Calculated properties

K2BaTa2O7 (I4/mmm)
functional: r²SCAN
first moment of the normalized potassium partial phonon density of states: 136 cm^-1
first moment of the normalized barium partial phonon density of states: 125 cm^-1
first moment of the normalized tantalum partial phonon density of states: 177 cm^-1
first moment of the normalized oxygen partial phonon density of states: 408 cm^-1